With HSE06-D3(BJ)//r²SCAN+rVV10, we obtain for the reaction Ru(tmm)(CO)3 → Ru(tmm)(CO)2* + CO (Ru(tmm)(CO)3 = tricarbonyl(trimethylenemethane)ruthenium) at a full inhibitor layer of trimethoxy(propyl)silane (bound by Si(nPr)(OMe)3 + H* → SiC5H13O2* + CH4O; 2.0 per nm²), less one molecule per cell, on amorphous TiO₂ with 4.1 OH/nm² (1.46 nm² cell) (remark: not checked against measurements; one patch of a glass that a learned potential made) a reaction energy from the separated reactants to the adsorbed products of 0.73 eV and an energy of the separated products relative to the separated reactants of 0.99 eV.

With rev-vdW-DF2, we obtain for surface decomposition of CH₃CH₂C* to CH₃CHC* + H* on the Al termination of Al₃Ta(110) (remark: not checked against measurements) an energy of reaction with all species adsorbed separately of 0.46 eV.

With optB88-vdW//rev-vdW-DF2, we obtain for the reaction Ru(cyclo[C(CHCH3)CHCHCHCH])(EtCp)* → Ru(EtCp)* + cyclo[C(CHCH3)CHCHCHCH]* on Ru(0001) (remark: this method puts whole depositions too far uphill) an energy of reaction with all species adsorbed separately of -0.93 eV.

Calculations on surface decomposition of Al(C₂H₅)Cl₂* to Al(C₂H₅)Cl* + Cl* on the Al termination of RuAl(100) with RPBE//rev-vdW-DF2 (remark: this method puts whole depositions too far uphill) yield an energy of reaction with all species adsorbed separately of 0.31 eV.